Calculated properties

Calculations on an ultrathin sheet of In$_{2}$GaSe$_{4}$ (two monolayers in the same orientation, selenium above indium) with PBE+D3(BJ) yield an a-axis length of 4.081 Å, a mean nearest-neighbour (NN) spacing of 2.584 Å, an out-of-plane distance between the outermost atoms of 23.60 Å and a distance between the centres of the two layers of 13.29 Å. Calculations on an ultrathin sheet of HfSe$_{2}$ (180°-twisted bilayer, Se-on-Se stacking) with PBE+D3(BJ) yield an a-axis length of 3.632 Å, a mean nearest-neighbour (NN) spacing of 2.691 Å, an out-of-plane distance between the outermost atoms of 10.35 Å and a distance between the centres of the two layers of 6.975 Å. Measurements on AgGaS2 (I-42d) find a = 5.755, c = 10.28 Å (chalcopyrite, 298 K) and a density of 4.72 g/cm³ (chalcopyrite, X-ray). With PBEsol, we obtain for chalcopyrite AgGaS$_{2}$ (I$\bar{4}$2d, no. 122) an a-axis length of 5.667 Å, a ρ$_{calc}$ of 4.727 g/cc, a mean nearest-neighbour (NN) spacing of 2.356 Å and an average distance d$_{avg}$ from S to the 4 nearest atoms of 2.404 Å. With PBE+D3(BJ), we obtain for an ultrathin sheet of Ge$_{2}$P$_{2}$Te (180°-twisted bilayer, P-on-P stacking) an a-axis length of 3.603 Å, a mean nearest-neighbour (NN) spacing of 2.383 Å, an out-of-plane distance between the outermost atoms of 19.01 Å and a distance between the centres of the two layers of 10.86 Å. Calculations on Mn$_{2}$NiCuSb$_{2}$ (P$\bar{4}$m2, no. 115) with PBEsol yield an a-axis length of 4.165 Å, a c-axis lattice parameter of 5.945 Å, a ρ$_{calc}$ of 7.660 g/cc, a mean nearest-neighbour (NN) spacing of 2.543 Å and an average distance d$_{avg}$ from Sb to the 10 nearest atoms of 2.796 Å. With PBE, we obtain for Nb3AsP2 (Imm2) an a-axis length of 3.399 Å, a b of 10.12 Å, a c-axis lattice parameter of 11.54 Å, a ρ$_{calc}$ of 6.955 g/cc, a mean nearest-neighbour (NN) spacing of 2.548 Å and an average distance d$_{avg}$ from Nb to the 6 nearest atoms of 2.575 Å. With PBE+D3(BJ), we obtain for an ultrathin sheet of ordered In$_{0.5}$Ga$_{0.5}$Se (bilayer, parallel stacking, Se over Se) an a-axis length of 3.885 Å, a mean nearest-neighbour (NN) spacing of 2.571 Å, an out-of-plane distance between the outermost atoms of 13.99 Å and a distance between the centres of the two layers of 8.856 Å. With PBE+D3(BJ), we obtain for an ultrathin sheet of SnS$_{2}$ an a-axis length of 3.664 Å, a mean nearest-neighbour (NN) spacing of 2.584 Å and an out-of-plane distance between the outermost atoms of 2.968 Å. With PBE+D3(BJ), we obtain for HfSSe (P3m1, no. 156) an a-axis length of 3.656 Å, a c-axis lattice parameter of 5.925 Å, a ρ$_{calc}$ of 7.010 g/cc, a mean nearest-neighbour (NN) spacing of 2.579 Å and an average distance d$_{avg}$ from Hf to the 6 nearest atoms of 2.601 Å. Calculations on an ultrathin sheet of GaSe (bilayer, 180° twist, Se above a hollow site) with PBE+D3(BJ) yield an a-axis length of 3.779 Å, a mean nearest-neighbour (NN) spacing of 2.469 Å, an out-of-plane distance between the outermost atoms of 12.75 Å and a distance between the centres of the two layers of 7.920 Å. With PBE+D3(BJ), we obtain for ordered W$_{0.5}$Mo$_{0.5}$SeTe (P3m1, no. 156) an a-axis length of 3.387 Å, a c-axis lattice parameter of 13.20 Å, a ρ$_{calc}$ of 8.773 g/cc, a mean nearest-neighbour (NN) spacing of 2.600 Å and an average distance d$_{avg}$ from Se to the 3 nearest atoms of 2.543 Å. With PBE+D3(BJ), we obtain for a sheet of InTe (two layers, turned 180°, Te over Te) an a-axis length of 4.289 Å, a mean nearest-neighbour (NN) spacing of 2.815 Å, an out-of-plane distance between the outermost atoms of 15.24 Å and a distance between the centres of the two layers of 9.638 Å. Calculations on ordered Ga$_{0.5}$Al$_{0.5}$P (P$\bar{4}$m2, no. 115) with PBEsol yield an a-axis length of 3.858 Å, a c-axis lattice parameter of 5.452 Å, a ρ$_{calc}$ of 3.246 g/cc, a mean nearest-neighbour (NN) spacing of 2.361 Å and an average distance d$_{avg}$ from P to the 4 nearest atoms of 2.362 Å. With PBE+D3(BJ), we obtain for an ultrathin sheet of VS$_{2}$ (bilayer, parallel stacking, S above subsurface S) an a-axis length of 3.134 Å, a mean nearest-neighbour (NN) spacing of 2.332 Å, an out-of-plane distance between the outermost atoms of 8.594 Å and a distance between the centres of the two layers of 5.634 Å. In the lab, GaAs (F-43m) shows a = 5.653 Å (zincblende, 300 K) and a density of 5.316 g/cm³ (zincblende, 300 K). Calculations on zinc-blende GaAs with PBE yield an a-axis length of 5.745 Å, a ρ$_{calc}$ of 5.067 g/cc, a mean nearest-neighbour (NN) spacing of 2.488 Å and an average distance d$_{avg}$ from As to the 4 nearest atoms of 2.488 Å. Calculations on CuZnO$_{2}$ (P3m1, no. 156) with PBE yield an a-axis length of 3.236 Å, a c-axis lattice parameter of 5.336 Å, a ρ$_{calc}$ of 5.521 g/cc, a mean nearest-neighbour (NN) spacing of 1.970 Å and an average distance d$_{avg}$ from Zn to the 4 nearest atoms of 1.990 Å. With PBEsol, we obtain for PdPb$_{4}$ (Ccce, no. 68) an a-axis length of 6.709 Å, a b of 12.19 Å, a c-axis lattice parameter of 6.567 Å, a ρ$_{calc}$ of 11.56 g/cc, a mean nearest-neighbour (NN) spacing of 2.862 Å and an average distance d$_{avg}$ from Pd to the 8 nearest atoms of 2.882 Å. With r²SCAN+D3(BJ), we obtain for an ultrathin sheet of PbHgTe$_{2}$ (two stacked monolayers, same orientation, tellurium over hollow sites) an a-axis length of 4.556 Å, a mean nearest-neighbour (NN) spacing of 2.890 Å, an out-of-plane distance between the outermost atoms of 13.87 Å and a distance between the centres of the two layers of 8.524 Å. Calculations on an ultrathin sheet of NbS$_{2}$ (bilayer, parallel stacking, S above subsurface S) with PBE+D3(BJ) yield an a-axis length of 3.325 Å, a mean nearest-neighbour (NN) spacing of 2.468 Å, an out-of-plane distance between the outermost atoms of 8.863 Å and a distance between the centres of the two layers of 5.753 Å. With PBE+D3(BJ), we obtain for an ultrathin sheet of Bi$_{2}$Te$_{2}$Se (bilayer, parallel stacking, Te over Te) an a-axis length of 4.258 Å, a mean nearest-neighbour (NN) spacing of 3.047 Å, an out-of-plane distance between the outermost atoms of 18.29 Å and a distance between the centres of the two layers of 11.02 Å. With PBE+D3(BJ), we obtain for a sheet of InAlO3 (two layers, turned 180°, O over O) an a-axis length of 3.119 Å, a mean nearest-neighbour (NN) spacing of 1.980 Å, an out-of-plane distance between the outermost atoms of 12.82 Å and a distance between the centres of the two layers of 7.984 Å. With PBE+D3(BJ), we obtain for an ultrathin sheet of VTe$_{2}$ (180°-twisted bilayer, Te-on-Te stacking) an a-axis length of 3.509 Å, a mean nearest-neighbour (NN) spacing of 2.678 Å, an out-of-plane distance between the outermost atoms of 10.89 Å and a distance between the centres of the two layers of 7.375 Å. With PBE, we obtain for ordered Ga$_{0.5}$Al$_{0.5}$Sb (R3m, no. 160) an a-axis length of 4.395 Å, a c-axis lattice parameter of 21.52 Å, a ρ$_{calc}$ of 4.709 g/cc, a mean nearest-neighbour (NN) spacing of 2.690 Å and an average distance d$_{avg}$ from Sb to the 4 nearest atoms of 2.691 Å. With PBE+D3(BJ), we obtain for an ultrathin sheet of PtS$_{2}$ (180°-twisted bilayer, S-on-S stacking) an a-axis length of 3.536 Å, a mean nearest-neighbour (NN) spacing of 2.389 Å, an out-of-plane distance between the outermost atoms of 8.493 Å and a distance between the centres of the two layers of 6.011 Å. Calculations on ordered In$_{0.5}$Ga$_{0.5}$S (Pmn2$_{1}$, no. 31) with PBEsol yield an a-axis length of 3.797 Å, a b of 10.20 Å, a c-axis lattice parameter of 4.358 Å, a ρ$_{calc}$ of 4.891 g/cc, a mean nearest-neighbour (NN) spacing of 2.432 Å and an average distance d$_{avg}$ from S to the 3 nearest atoms of 2.462 Å. Calculations on an ultrathin sheet of GaS (bilayer, 180° twist, S above a hollow site) with r²SCAN+D3(BJ) yield an a-axis length of 3.576 Å, a mean nearest-neighbour (NN) spacing of 2.327 Å, an out-of-plane distance between the outermost atoms of 12.36 Å and a distance between the centres of the two layers of 7.779 Å. In experiments on V (Im-3m), a = 3.039 Å (bcc) and the density is 6 g/cm³ (cubic). Calculations on V (Im$\bar{3}$m, no. 229) with PBEsol yield an a-axis length of 2.959 Å, a ρ$_{calc}$ of 6.532 g/cc, a mean nearest-neighbour (NN) spacing of 2.562 Å and an average distance d$_{avg}$ from V to the 8 nearest atoms of 2.562 Å. Calculations on Co$_{4}$NiCu$_{3}$ (P2, no. 3) with PBE yield an a-axis length of 4.354 Å, a b of 5.037 Å, a c-axis lattice parameter of 4.368 Å, a ρ$_{calc}$ of 8.911 g/cc, a mean nearest-neighbour (NN) spacing of 2.464 Å and a β (conventional cell) of 109.4 deg. With PBE+D3(BJ), we obtain for an ultrathin sheet of B$_{2}$S$_{2}$Te (double layer, interlayer rotation 180°, S at the B top site) an a-axis length of 3.098 Å, a mean nearest-neighbour (NN) spacing of 2.044 Å, an out-of-plane distance between the outermost atoms of 16.11 Å and a distance between the centres of the two layers of 9.624 Å. Calculations on an ultrathin sheet of TlGaSeTe (bilayer, 180° twist, Te above a hollow site) with PBE+D3(BJ) yield an a-axis length of 4.080 Å, a mean nearest-neighbour (NN) spacing of 2.659 Å, an out-of-plane distance between the outermost atoms of 13.46 Å and a distance between the centres of the two layers of 8.179 Å. Calculations on an ultrathin sheet of SnSb$_{2}$Te$_{4}$ with rVV10 yield an a-axis length of 4.402 Å, a mean nearest-neighbour (NN) spacing of 3.111 Å and an out-of-plane distance between the outermost atoms of 11.30 Å. Calculations on an ultrathin sheet of Ta$_{2}$SiS$_{2}$ (two monolayers in the same orientation, sulfur above silicon) with PBE+D3(BJ) yield an a-axis length of 3.504 Å, a mean nearest-neighbour (NN) spacing of 2.503 Å, an out-of-plane distance between the outermost atoms of 14.50 Å and a distance between the centres of the two layers of 8.586 Å.